Task: estimate the rev-vdW-DF2 result for atomic Cl adsorbed on Si-terminated tetragonal MoSi2(112) precovered with 4.8 Cl per nm² (1.24 nm² cell) (remark: this method missed its lab check on clean surfaces; the surface itself rearranges; the layer rearranges into a higher form than its reference, and a lower one may exist).
Answer: adsorption energy (negative values indicate binding) -3.17 eV and adsorption energy difference from the bare surface (positive if weaker) 0.61 eV

Q: What does r²SCAN-D4/SMD//B3LYP-D4 give for the aqueous cleavage of the Ge-Ge bond of GeH2F-GeH3 (a cluster model of germanium) by OH⁻ (3 further explicit waters, etchant at 1 mol/L, associative path) (remark: this method missed its lab check; no saddle was found, so a constrained structure stands in for it)?
A: The free energy of the Ge–Ge cleavage transition state TS2 at 25 °C relative to the reactants at infinite separation is 66.2 kJ mol⁻¹.

Q: What does HSE give for a Ge dangling bond (backed by three O) with P in place of the Ge near the interface of nitrided GeO2 on Ge(001) (5.1 Å into the amorphous GeO2 from interface 1) (remark: one site in one model)?
A: The net spin magnetic moment in charge state 0 is 0.00 μ_B, the nearest-neighbor distance of the P atom, to O, charge state 0 is 1.596 Å and the intrinsic atomic orbital (IAO) partial charge of P in charge state 0 is 1.29 e.

Task: estimate the PW6B95-D3(BJ)//ωB97X-D3(BJ) result for the prereaction complex for gas-phase formation of MoO(OSi(OSiH₃)₃)Cl₃ and HCl from MoOCl₄ and Si(OH)(OSiH₃)₃ (singlet; second reactant: a molecular model of a lone silanol; surface modeled: silica) (remark: not checked against measurements).
Answer: H_rel (298 K, separated reactants as zero) -74.4 kJ mol⁻¹

Q: What does r²SCAN+rVV10 give for a ferroelectric Pca2_1 Hf₀.₅Zr₀.₅O₂(001) film sandwiched between W(110) electrodes under short-circuit conditions (6 cation planes thick, ordered alloy, bcc W strained to fit the film, abrupt single-domain model, polarization counted from cubic fluorite, at the interface that the polarization points toward) (remark: not checked against measurements)?
A: The areal density of Hf(film)–W(electrode) contacts is 15.1 per nm², the minimum Hf(film)–W(electrode) interatomic distance d_min is 2.84 Å and the interatomic distance averaged over Hf(film)···W(electrode) contacts is 3.29 Å.

Q: What does DD-r²SCAN give for a complex of substitutional carbon on the oxygen site and a hydrogen interstitial (C_O–Hᵢ) in monoclinic zirconium oxide (in its lowest form at each charge) (remark: not checked against measurements)?
A: The algebraically smallest eigenvalue of Pij, the elastic dipole tensor, in the +1 charge state with EF at the valence-band edge (positive if the crystal expands) is -0.4 eV, the middle of the three eigenvalues of the elastic dipole P, charge state q = +1, Fermi level pinned at the VBM, P > 0 for expansion is 5.8 eV and the highest elastic dipole principal value for the defect with charge +1, Fermi level at the top of the valence band (expansion positive) is 8.9 eV.

Task: estimate the r²SCAN+rVV10 result for the reaction [C5H14NSi]* + HfCp(OMe)3 → OMe* + [C5H14NSi]Hf(C5H5)(OMe)2* (HfCp(OMe)3 = (cyclopentadienyl)trimethoxohafnium) at a full inhibitor layer of (dimethylamino)trimethylsilane (bound by SiMe3(NMe2) → SiC5H14N* + ½ H2; 2.0 per nm²) on bare W(110) surface (1.48 nm² cell).
Answer: atoms-in-molecules (AIM) charge of the reacting W atom at the transition state 0.29 e, atoms-in-molecules (AIM) charge of the reacting N atom at the transition state -1.47 e, atoms-in-molecules (AIM) charge of the reacting Hf atom at the transition state 2.50 e and atoms-in-molecules (AIM) charge of the reacting O atom at the transition state -1.22 e

Task: estimate the r²SCAN result for an In atom (bonded to 5 O; 2.75 Å from the defect) at interstitial H (charge +1; as a hydroxyl; nearest metals Ga at 2.3 Å, Ga at 2.4 Å, Ga at 2.6 Å, Zn at 2.7 Å and In at 2.7 Å) in amorphous In-Ga-Zn oxide (In:Ga:Zn = 2:2:1) (remark: not checked against measurements; a learned potential made the glass; without the cell's charged background, about 0.2 eV higher per unit of positive charge; with the core hole its sign may differ).
Answer: initial-state contribution to the In 1s binding energy shift from the average over In atoms in the defect-free film 0.02 eV and initial-state In 1s core-level binding energy shift relative to the same atom in the defect-free structure 0.10 eV